Simulation summary

crystal & method & remark & transition-state energy relative to the separately adsorbed reactants [eV] \\
\hline
CH$_{3}$C(C)CH* + O* → CH$_{3}$C(C)C* + OH* step on the (0001) surface of Ru & optB88-vdW//rev-vdW-DF2 & the same calculation in rev-vdW-DF2 missed its lab check & 1.82 \\
reaction Mo((CH3)3CN)2Cl2* + B* → Mo((CH3)3CN)2Cl* + BCl* on Mo(110) & optB88-vdW//rev-vdW-DF2 & the same calculation in rev-vdW-DF2 missed its lab check; the barrier may be far too high, as the path may not begin at the reactant's lowest pose & 1.19 \\